{"formula": "Li2 Pb1 Se4 Th1", "sg": "P2/m", "xc": "r2SCAN+rVV10", "formation energy from the elements [eV atom⁻¹]": -1.43}
{"formula": "Bi3 Ge1 Zr5", "sg": "P63/mcm", "xc": "DFT (r2SCAN)", "formation energy from the elements [eV atom⁻¹]": -0.61}
{"formula": "Ac2 Np1 Rb3 S6", "sg": "C2/m", "xc": "r2SCAN+rVV10", "formation energy from the elements [eV atom⁻¹]": -2.09}
{"formula": "Ga1 Ni2 O7 Sr2 Y1", "sg": "Ima2", "xc": "r2SCAN+U", "formation energy from the elements [eV atom⁻¹]": -2.49}
{"formula": "Au1 Ir1 Zr2", "sg": "P4/mmm", "xc": "DFT (r2SCAN)", "formation energy from the elements [eV atom⁻¹]": -0.70}
{"formula": "C8H8Cl2N2", "sg": "P21/c", "xc": "r2SCAN+rVV10", "formation energy from the elements [eV atom⁻¹]": -0.18}
{"formula": "In6 Ni4 Sr1", "sg": "I-42m", "xc": "DFT (r2SCAN)", "formation energy from the elements [eV atom⁻¹]": -0.29}
{"formula": "LaSn2Se4", "sg": "Cmcm", "xc": "r2SCAN+rVV10", "formation energy from the elements [eV atom⁻¹]": -1.06}
{"formula": "BaNiSb2", "sg": "Fmm2", "xc": "r2SCAN+rVV10", "formation energy from the elements [eV atom⁻¹]": -0.68}
{"formula": "Cl8 Co1 Cs1 Fe2", "sg": "P-1", "xc": "r2SCAN+U+rVV10", "formation energy from the elements [eV atom⁻¹]": -1.25}
{"formula": "Co4 In1 Ti1", "sg": "F-43m", "xc": "DFT (r2SCAN)", "formation energy from the elements [eV atom⁻¹]": -0.12}
{"formula": "Mn1 O3 Ti1", "sg": "P-1", "measured": "Mn1 O3 Ti1 (hexagonal, R-3): formation enthalpy -1359 kJ/mol (298 K)", "xc": "r2SCAN+U", "formation energy from the elements [eV atom⁻¹]": -2.78}